CaNi2P2O8 (R-3), Sr substituting for Ca, 1 in 4 by PBEsol → calculated largest energy gap near the Fermi level 1.560 eV, calculated occupied-unoccupied gap 1.560 eV